Calculated properties

According to r²SCAN, a complex of Ba incorporated on the Hf sublattice and a H interstitial in m-hafnium oxide (charge state -3, at the O site coordinated by 3 Hf at 2.04–2.14 Å) (remark: such values missed their lab check, which had only other elements; the frozen core may make Hf's shifts 10 to 20% too large) has a defect-induced change in the 4f binding energy of one hafnium atom 2.1 Å from the center of the defect (initial-state model, relative to the perfect crystal) of -0.90 eV, a defect-induced change in the 4f binding energy of one hafnium atom 2.4 Å from the center of the defect (initial-state model, relative to the perfect crystal) of -0.68 eV, a defect-induced change in the 4f binding energy of one hafnium atom 3.4 Å from the center of the defect (initial-state model, relative to the perfect crystal) of -0.39 eV and a defect-induced change in the 4f binding energy of one hafnium atom 3.6 Å from the center of the defect (initial-state model, relative to the perfect crystal) of -0.50 eV.
At the RPBE-D3//r²SCAN+rVV10 level, C2H4 adsorbed on fluorinated monoclinic ZrO2(-111), with 18.0 F per nm² (coverage 0.75 per nm², intact) (remark: not checked against measurements; the surface is metastable, as it has a lower form) shows an energy of adsorption, negative when adsorption is favorable of -0.31 eV.
At the PBEsol ΔSCF on r²SCAN+rVV10 geometries level, an I atom (no bond to the surface; accepting 3 H bonds from N; one of 2 alike) of reacted SiH2I2 (split into SiH2 (on N) and 2 × I (with no bond to the surface)) on TiN(111) slab capped by a complete layer of NH in place of the next N plane (adsorbed at a surface density of 1.08 × 10¹⁴ per cm²) (remark: its lab check passed, but had no case like this; an idealized termination; other products may be lower; a charge-transfer final state, so the main line may lie higher) shows an I 3d5/2 core-level binding energy relative to EF (calibrated against one experimental peak) of 617.90 eV.
According to HSE, Os incorporated on the Al sublattice in α-alumina (charge +2, spin 3/2, about C3 symmetry, nucleus: O with 3 Al at 1.90 to 2.07 Å and 1 Os at 1.91 Å, 1.91 Å from the atom with the most spin, mean of 3 alike) has an isotropic ¹⁷O hyperfine constant A_iso of -4.35 MHz, an anisotropic part b of the ¹⁷O hyperfine interaction (A∥ = a_iso + 2b) of 5.11 MHz, a CQ(¹⁷O) of -3.67 MHz, a quadrupole asymmetry parameter of 0.64, a ∫(ρ↑ − ρ↓) dV over the atom's Voronoi cell of 0.176 electrons and a s-projected spin magnetization within the atom's PAW sphere of 0.002 electrons.
According to r²SCAN+rVV10, a short-circuited ZrN(111)/Hf0.5Zr0.5O2(001)/ZrN(111) capacitor with a polar Pca2_1 film and N-terminated electrodes (8 cation planes thick, ordered alloy, rock-salt ZrN strained to fit the film, abrupt single-domain model, polarization counted from cubic fluorite, at the interface that the polarization points toward) (remark: not checked against measurements; the electrode is strained by up to 6.7%; an electrode reconstructed; the film reconstructed here) has an areal density of O(film)–Zr(electrode) contacts of 5.0 per nm², a shortest O(film)–Zr(electrode) distance of 2.01 Å, an average O–Zr contact length (O in the film, Zr in the electrode) of 2.16 Å, an areal density of Zr(film)–N(electrode) contacts of 3.8 per nm², a shortest Zr(film)–N(electrode) distance of 2.07 Å and an average Zr–N contact length (Zr in the film, N in the electrode) of 2.12 Å.
At the r²SCAN+rVV10 level, t-PbZr0.5Ti0.5O3(001) (space group P4mm) between Ni-terminated NiAl(001) electrodes in short circuit (17 cation planes thick, ending in (Zr,Ti)O2, ordered alloy, CsCl-type NiAl strained to fit the film, abrupt single-domain model, at the interface that the polarization points toward) (remark: not checked against measurements) shows an areal density of Zr(film)–Ni(electrode) contacts of 12.6 per nm², a shortest Zr(film)–Ni(electrode) distance of 2.68 Å, an average Zr–Ni contact length (Zr in the film, Ni in the electrode) of 2.68 Å, an areal density of Zr(film)–Al(electrode) contacts of 3.1 per nm², a shortest Zr(film)–Al(electrode) distance of 3.08 Å and an average Zr–Al contact length (Zr in the film, Al in the electrode) of 3.08 Å.
At the rev-vdW-DF2//r²SCAN+rVV10 level, MeOH adsorbed on a free monolayer of MoSe2 (adsorbed as the whole molecule, 0.66 per square nanometre) (remark: not checked against measurements) shows an energy of adsorption, negative when adsorption is favorable of -0.21 eV.
According to HSE06 on r²SCAN+rVV10 geometries, polar Pca2₁ orthorhombic Hf0.5Zr0.5O2 ((011)-oriented film at -2% epitaxial strain, biaxial, one Hf16Zr16O64 special quasirandom structure, uniform switching through the Pbcm phase, oxygen ions passing through the cation planes) has a calculated energy gap (at the transition state) of 5.57 eV.
At the binary-encounter-Bethe (BEB) theory on G0W0 levels//ωB97X-D3(BJ) level, gaseous Ir(CO) (name: carbonyliridium) (remark: not checked against measurements) shows a total electron impact ionisation cross-section at 10 eV of 0.421 Å², a total electron impact ionisation cross-section at 12 eV of 1.48 Å², a total electron impact ionisation cross-section at 15 eV of 2.93 Å², a total electron impact ionisation cross-section at 20 eV of 5.13 Å², a total electron impact ionisation cross-section at 30 eV of 8.00 Å² and a total electron impact ionisation cross-section at 50 eV of 10.1 Å².
According to HSE06 on r²SCAN geometries, an O atom (bonded to 1 In, 1 Ga and 1 Zn at 1.79 to 2.09 Å) in a-InGaZnO (In:Ga:Zn = 1:4:1) (no defects, quench #7) (remark: such values missed their lab check; a learned potential made the glass) has a ¹⁷O NMR quadrupolar coupling parameter C_Q of -5.17 MHz.
According to PBEsol on HSE06 geometries, a complex of a Ga-on-As antisite and N incorporated on the As sublattice in ZB gallium arsenide (charge 0, spin 1, about Cs symmetry, nucleus: Ga with 3 As at 2.44 to 2.45 Å and 1 Ga at 2.59 Å, 2.59 Å from the atom with the most spin, mean of 2 alike) (remark: the ground state is unsure; the isotropic part lacks core polarization) has a gallium-69 contact hyperfine constant of 159 MHz and a b(⁶⁹Ga) (axial hf term, A∥ = a + 2b) of 28.3 MHz.
At the rev-vdW-DF2 level, N2H4* → 2 NH2* on Ir(111) with 1.2 EtCp/nm² preadsorbed (supercell area of 1.61 nm²) (remark: not checked against measurements) shows a reaction energy for separately adsorbed reactants and products of -1.08 eV.
At the HSE level, interstitial O near the interface of amorphous ZrO2 on amorphous Al2O3 (4.4 Å into the amorphous ZrO2 from interface 2, bonded to 2 O + 1 Zr at charge +2, bonded to 3 Zr at charge -2) (remark: one site in one model; a metastable level; this method missed its lab check) shows a (0/-1) charge transition level above the a-ZrO2 VBM of 2.03 eV, an E_CBM(a-ZrO2) − ε(0/-1) of 3.04 eV, a (0/-1) charge transition level above the a-Al2O3 VBM of 1.65 eV and an E_CBM(a-Al2O3) − ε(0/-1) of 3.79 eV.
According to RPBE on rescaled r²SCAN geometries, cleavage fracture on (001) planes in titanium digermanide in #70 (C54 cell with b < a < c, bulk layer spacing d = 2.19 Å at the cleavage plane, two mixed Ti–Ge surfaces) (remark: not checked against measurements; the slab may have begun to change phase, so it may depend on the thickness) has a relaxed cleavage energy (sum over both faces, 1×1 cell) of 2.66 J/m^2.
According to RPBE on r²SCAN geometries, an Ta atom inserted into amorphous Ru70Ta30 (largest-void insertion with ionic relaxation, mean of the per-site values) (remark: not checked against measurements; a learned potential made the glass; other atoms move most in some hops) has a saddle-point energy of the lowest-barrier hop relative to bulk Ta of 1.46 eV.
At the harmonic transition-state theory on optB88-vdW//rev-vdW-DF2 level, SiH2I2* → SiHI2* + H* on Ru/Si-terminated RuSi(110) (CsCl-type) with 5.1 I per nm² already adsorbed (supercell area of 0.97 nm²) (remark: the same calculation in rev-vdW-DF2 missed its lab check on clean surfaces' barriers; the layer rearranges into a higher form than its reference, and a lower one may exist) shows a log₁₀(k_−1/s⁻¹), reverse step, per site with θ = 1 for each reacting adsorbate, T = 300 °C of 7.4.